{"formula": "Y/Al co-doped SrTiO3 perovskite (3 Y replacing Sr and 3 Al replacing Ti per 8 f.u.)", "case": "disorder modeled by one quasirandom supercell at zero stress", "xc": "DFT-LDA", "remark": "not checked against measurements", "formation energy relative to 0.625 perovskite SrTiO3 + 0.375 perovskite YAlO3 [meV per formula unit]": 163.3}